RPBE run on Rh self-diffusion along the coincidence interface of Rh(111) with N-terminated TiN(111), matched at 16:13 surface cells, rotated by 13.9°, TiN strained by -0.4% and -0.4% (remark: the same calculation in r2SCAN missed its lab check; an idealized interface) finished: Rh vacancy formation energy = 0.29 eV, self-interstitial formation energy E_f^SIA of Rh = 3.58 eV
PBEsol run on self-diffusion along the symmetrical Σ9 (114)[1-10] tilt boundary in face-centered cubic rhodium (remark: the same calculation in r2SCAN missed its lab check) finished: Rh vacancy formation energy = 1.51 eV, self-interstitial formation energy E_f^SIA of Rh = 3.41 eV
RPBE run on Rh self-diffusion along the coincidence interface of Rh(111) with N-terminated WC-type TaN(0001), lattices matched 16:13 by surface cells, in-plane rotation 13.9°, TaN lattice strained to fit by 1.5% and 1.5% (remark: the same calculation in r2SCAN missed its lab check; an idealized interface) finished: Rh vacancy formation energy = 0.13 eV, self-interstitial formation energy E_f^SIA of Rh = 4.09 eV
PBEsol run on Rh self-diffusion along the coincidence interface of Rh(111) with N-terminated wurtzite AlN(000-1), lattices matched 4:3 by surface cells, in-plane rotation 30°, AlN lattice strained to fit by -0.1% and -0.1% (remark: the same calculation in r2SCAN missed its lab check; an idealized interface; may depend on the cell's width) finished: Rh vacancy formation energy = 0.63 eV, self-interstitial formation energy E_f^SIA of Rh = 5.11 eV
rev-vdW-DF2 run on Rh self-diffusion along the coincidence interface of Rh(111) with two sheets of graphene, cell matching 13:16, misorientation 13.9°, strain on graphene -1.6%/-1.6% (remark: the same calculation in r2SCAN missed its lab check; an idealized interface) finished: Rh vacancy formation energy = 1.32 eV, self-interstitial formation energy E_f^SIA of Rh = 1.12 eV